When Mo substituting for Cu at the Σ5 (310)[001] symmetric tilt grain boundary in θ-CuAl2 (one solute atom per 0.91 nm²) is calculated with GGA-PBEsol (remark: not checked against measurements; a lower, rearranged form isn't counted; may depend strongly on the coverage), the segregation energy from a substitutional site in bulk CuAl2 (negative if bound) (most stable site) is 0.03 eV. We ran r²SCAN on Cu substituting for Al at the coincidence θ-CuAl2–TaN interface (Al-terminated CuAl2(001), Ta-terminated WC-type TaN(0001)) (Al replaced by an antisite 3.6 Å from the interface, coverage one antisite per 1.08 nm², 3 and 15 surface cells matched, relative rotation 15°, TaN strained 0.1% and -3.7%) (remark: not checked against measurements; an idealized interface, with no sites tried inside the TaN) and found that its segregation energy from a substitutional site in bulk CuAl2 (negative if bound) is -0.39 eV. We ran RPBE on Co substituting for Cu at the coincidence interface of Al-terminated θ-CuAl2(001) with O-terminated α-quartz SiO2(0001) (one solute atom per 1.08 nm², matched at 3:5 surface cells, rotated by 15°, SiO2 strained by 3.5% and -0.4%) (remark: not checked against measurements; an idealized interface, with no sites tried inside the SiO2; the partner has distorted) and found that its segregation energy from a substitutional site in bulk CuAl2 (negative if bound) (most stable site) is -0.43 eV.